DFT results

CaGeO3 perovskite in Pnma / HISS / theoretical largest spacing between adjacent energy levels near the Fermi level 5.086 eV / theoretical HOMO-LUMO gap 5.086 eV
V2Pd3 in I4/mmm, Ni substituting for Pd (next to 4 Pd and 8 V), 1 in 15 / r2SCAN+rVV10 / density of states N(E) averaged over approximately EF ± 0.4 eV 0.932 states/eV per atom
AlCo₂Fe₂(0001) surface in R3̄m, 12.4 Å thick film / DFT (r2SCAN) / density of states N(E) averaged over approximately EF ± 0.2 eV 0.541 states/eV per atom / electron spin polarization in an energy window around EF -34.77 % / highest spin moment of any atom 3.009 Bohr magnetons
AgAu₂Ca₄Pd(112̄0) surface in R3̄m, 10.1 Å thick film / DFT (PBEsol) / density of states N(E) averaged over approximately EF ± 0.2 eV 0.602 states/eV per atom